Computed values

| compound | case | theory | remark | Arrhenius activation energy of the forward reaction at 250 °C [eV] | log₁₀(Af/s⁻¹) at 250 °C | log10 of the forward rate constant in s⁻¹ at 250 °C | log10 of the rate constant of the reverse reaction in s⁻¹ at 250 °C | Arrhenius activation energy for desorption of the gaseous product at 250 °C [eV] | lg(A/s⁻¹), desorption of the gaseous product, T = 250 °C |
|---|---|---|---|---|---|---|---|---|---|
| OH-terminated amorphous Al2O3 (7.2 OH nm⁻²) | reaction C3H7Cl2OSi* + H* → C3H8Cl2OSi at a full inhibitor layer of trichloro(propyl)silane (bound by Si(nPr)Cl3 + H* → SiC3H7Cl2* + HCl; 2.7 per nm²), 1.11 nm² supercell | transition-state theory on r2SCAN+rVV10 | this method missed its lab check on layers' densities and losses; one patch of a glass that a learned potential made; the slab has a lower form | 0.66 | 12.4 | 6.1 | 12.8 | 0.96 | 18.5 |